{"formula": "Mn₃Fe₂N₃", "sg": "I4/mmm", "xc": "r2SCAN", "maximum magnetic moment on an individual atom [μ_B]": 3.32, "saturation magnetization [T]": 0.00, "magnitude of the spin polarization at the Fermi level [%]": 0.00, "energetic preference for ferromagnetism over the lowest-lying alternative ordering [meV per magnetic atom]": -133}
{"formula": "GdNbO₃", "sg": "Pca2₁", "xc": "r2SCAN", "maximum magnetic moment on an individual atom [μ_B]": 6.83, "saturation magnetization [T]": 0.00, "energetic preference for ferromagnetism over the lowest-lying alternative ordering [meV per magnetic atom]": -4}
{"formula": "Fe3ScO6", "sg": "Ia-3", "xc": "r2SCAN", "maximum magnetic moment on an individual atom [μ_B]": 3.82, "saturation magnetization [T]": 0.00, "energetic preference for ferromagnetism over the lowest-lying alternative ordering [meV per magnetic atom]": -169}
{"formula": "TiV7", "sg": "Im-3m", "xc": "r2SCAN", "maximum magnetic moment on an individual atom [μ_B]": 1.32, "saturation magnetization [T]": 0.00, "magnitude of the spin polarization at the Fermi level [%]": 0.00}
{"formula": "FePt₂TaO₈", "sg": "Immm", "xc": "r2SCAN+U", "maximum magnetic moment on an individual atom [μ_B]": 3.98, "saturation magnetization [T]": 0.00, "energetic preference for ferromagnetism over the lowest-lying alternative ordering [meV per magnetic atom]": -15}
{"formula": "Ti₃Sb", "sg": "Pm3̄n", "xc": "r2SCAN", "maximum magnetic moment on an individual atom [μ_B]": 0.59, "saturation magnetization [T]": 0.42, "magnitude of the spin polarization at the Fermi level [%]": 3, "energetic preference for ferromagnetism over the lowest-lying alternative ordering [meV per magnetic atom]": 13}
{"formula": "Mg₆VO₇", "sg": "R3̄", "xc": "r2SCAN+U", "maximum magnetic moment on an individual atom [μ_B]": 2.24, "saturation magnetization [T]": 0.00, "energetic preference for ferromagnetism over the lowest-lying alternative ordering [meV per magnetic atom]": -3}
{"formula": "TlMnIBr₂", "sg": "Pnma", "xc": "HSEsol", "maximum magnetic moment on an individual atom [μ_B]": 4.53, "saturation magnetization [T]": 0.00, "energetic preference for ferromagnetism over the lowest-lying alternative ordering [meV per magnetic atom]": -2}
{"formula": "FeNi₂Pt", "sg": "P4₂/mmc", "xc": "r2SCAN", "maximum magnetic moment on an individual atom [μ_B]": 3.28, "saturation magnetization [T]": 1.22, "magnitude of the spin polarization at the Fermi level [%]": 66, "energetic preference for ferromagnetism over the lowest-lying alternative ordering [meV per magnetic atom]": 62}
{"formula": "VPS₃", "sg": "C2/m", "xc": "r2SCAN+rVV10", "maximum magnetic moment on an individual atom [μ_B]": 2.23, "saturation magnetization [T]": 0.00, "energetic preference for ferromagnetism over the lowest-lying alternative ordering [meV per magnetic atom]": -281}
{"formula": "Li₃Cu₃Mg₁₅Ni₁₆TaO₃₈", "sg": "R3", "xc": "r2SCAN+U", "maximum magnetic moment on an individual atom [μ_B]": 1.68, "saturation magnetization [T]": 0.02, "energetic preference for ferromagnetism over the lowest-lying alternative ordering [meV per magnetic atom]": -86}
{"formula": "EuPdIn₂", "sg": "Cmcm", "xc": "r2SCAN", "maximum magnetic moment on an individual atom [μ_B]": 6.80, "saturation magnetization [T]": 0.88, "magnitude of the spin polarization at the Fermi level [%]": 43, "energetic preference for ferromagnetism over the lowest-lying alternative ordering [meV per magnetic atom]": 6}
{"formula": "ScB", "sg": "Cmcm", "xc": "r2SCAN+rVV10", "remark": "the magnetic order is undecided", "maximum magnetic moment on an individual atom [μ_B]": 0.12, "saturation magnetization [T]": 0.11, "magnitude of the spin polarization at the Fermi level [%]": 48}
{"formula": "YbHfCo₄", "sg": "F4̄3m", "xc": "r2SCAN", "maximum magnetic moment on an individual atom [μ_B]": 1.46, "saturation magnetization [T]": 0.61, "magnitude of the spin polarization at the Fermi level [%]": 61, "energetic preference for ferromagnetism over the lowest-lying alternative ordering [meV per magnetic atom]": 58}
{"formula": "L10 NiCu", "sg": "P4/mmm", "xc": "r2SCAN", "maximum magnetic moment on an individual atom [μ_B]": 0.37, "saturation magnetization [T]": 0.19, "magnitude of the spin polarization at the Fermi level [%]": 57, "energetic preference for ferromagnetism over the lowest-lying alternative ordering [meV per magnetic atom]": 7}
{"formula": "Fe₃Te", "sg": "P4/nmm", "xc": "r2SCAN", "remark": "the magnetic order is undecided", "maximum magnetic moment on an individual atom [μ_B]": 2.96, "saturation magnetization [T]": 1.34, "magnitude of the spin polarization at the Fermi level [%]": 50, "energetic preference for ferromagnetism over the lowest-lying alternative ordering [meV per magnetic atom]": 0.0}
{"formula": "CoSn", "sg": "P6/mmm", "xc": "r2SCAN", "maximum magnetic moment on an individual atom [μ_B]": 1.11, "saturation magnetization [T]": 0.00, "magnitude of the spin polarization at the Fermi level [%]": 0.00, "energetic preference for ferromagnetism over the lowest-lying alternative ordering [meV per magnetic atom]": -27}
{"formula": "KBa7Fe2Ti3Nb3O24", "sg": "R3m", "xc": "r2SCAN+U", "maximum magnetic moment on an individual atom [μ_B]": 4.04, "saturation magnetization [T]": 0.00, "energetic preference for ferromagnetism over the lowest-lying alternative ordering [meV per magnetic atom]": -18}
{"formula": "MnPt₃O₈", "sg": "P2/m", "xc": "HSE06", "remark": "the magnetic order is undecided", "maximum magnetic moment on an individual atom [μ_B]": 2.60, "saturation magnetization [T]": 0.00, "energetic preference for ferromagnetism over the lowest-lying alternative ordering [meV per magnetic atom]": -1}
{"formula": "Tl₃MoBrF₅", "sg": "Cm", "xc": "r2SCAN+U", "remark": "the magnetic order is undecided", "maximum magnetic moment on an individual atom [μ_B]": 1.69, "saturation magnetization [T]": 0.16, "energetic preference for ferromagnetism over the lowest-lying alternative ordering [meV per magnetic atom]": 0.0}
{"formula": "TiGeVO₆", "sg": "P4̄2₁m", "xc": "r2SCAN+U", "maximum magnetic moment on an individual atom [μ_B]": 0.82, "saturation magnetization [T]": 0.00, "energetic preference for ferromagnetism over the lowest-lying alternative ordering [meV per magnetic atom]": -15}
{"formula": "Ni₂CrMoO₈", "sg": "Amm2", "xc": "r2SCAN", "maximum magnetic moment on an individual atom [μ_B]": 1.60, "saturation magnetization [T]": 0.00, "energetic preference for ferromagnetism over the lowest-lying alternative ordering [meV per magnetic atom]": -13}
{"formula": "TcBr₃", "sg": "Pmmn", "xc": "r2SCAN+rVV10", "maximum magnetic moment on an individual atom [μ_B]": 1.01, "saturation magnetization [T]": 0.00, "energetic preference for ferromagnetism over the lowest-lying alternative ordering [meV per magnetic atom]": -31}
{"formula": "Cr₄TiMoN₆", "sg": "Pmmn", "xc": "r2SCAN", "maximum magnetic moment on an individual atom [μ_B]": 2.32, "saturation magnetization [T]": 0.00, "magnitude of the spin polarization at the Fermi level [%]": 0.00, "energetic preference for ferromagnetism over the lowest-lying alternative ordering [meV per magnetic atom]": -139}